DFT results

Formula; Symmetry; Case; Theory; Remark; Result; expt.
AgInI2; -; sheet, uniaxial ε = +0.8% along the shortest lattice translation; LAK; -; EA 3.2 eV; -
MnGeO3 ilmenite; -; -; DFT (PBEsol); -; "mass density 5.573 g cm⁻³; avg. NN distance r_NN 1.928 Å; a 5.021 Å; c lattice constant 14.38 Å; average Ge-site bond length (6 nearest neighbors) 1.921 Å"; "a = 5.015, c = 14.331 Å (ilmenite); MnGeO3 (orthopyroxene, Pbca): density 4.777 g/cm³ (calculated from lattice constants, X-ray diffraction)"
FeCoO4; -; sheet; PBE+U; doubtful; WF 7.0 eV; -
CaMgH4; P21/m, No. 11; -; DFT-LDA; doubtful: it relaxed to a cell whose proportions differ from the given one's by over 8%; calculated lowest direct band-gap energy E_dir 2.754 eV; -